Simulation summary

[r2SCAN] Cs₂NaZnF₆ in Fm3̄m: enthalpy of formation = -2.6 eV per atom
[HSE06] Ca₂HgO₃ in R3̄m: mean atomic volume = 16 Å3/atom
[HSE06] hcp Cd, uniaxially strained by -1.5% along [112̄0] (remark: without LO-TO splitting): highest optical phonon frequency at Γ = 102 1/cm
[PBEsol] scheelite-type YVO₄, biaxial ε∥ = -2%, (100) plane: calculated E_gap = 2.7 eV [experiment: unstrained YVO4 (I41/amd): band gap 3.5 eV]